Simulation summary

compound	symmetry	method	density [g/cm³]	mean distance to the nearest neighbour [Å]	lattice constant a [Å]	lattice constant c [Å]	mean distance from the Ca site to its 6 nearest neighbours [Å]
trigonal CaInO6I	P312, #149	DFT (r2SCAN)	5.114	1.975	5.357	4.937	2.402